aminated (001)-oriented monoclinic HfO2 with surface densities of 3.8 nm⁻² for bridging NH2 and 3.8 nm⁻² for bridging OH, O atom (in C6O6W; bonded to C, and to Hf of the surface) of reacted W(CO)6 (turned into C6H2NO6W (with NH2 from the slab, on Hf)), coverage 0.95 per nm² / r2SCAN on r2SCAN+rVV10 geometries (remark: the surface is metastable, as it has a lower form; other products may be lower) / atoms-in-molecules (AIM) charge on O in the ground state: -1.22 e / Bader charge of O with the core hole (hole charge included): -0.76 e / Bader electrons gained by the adsorbate upon core-hole creation (overestimates the charge transfer): 0.14